Within HSE06 on r²SCAN geometries, an In atom (bonded to 5 O at 2.05 to 2.24 Å) (the lower in coupling of 2 such) in InGaZnO4 in a low-density amorphous state at 4.75 g/cm³ (melt-quench model no. 3, without defects) (remark: such values missed their lab check, which had only other elements; a learned potential made the glass) is found to have a quadrupole coupling C_Q of ¹¹⁵In of -224 MHz.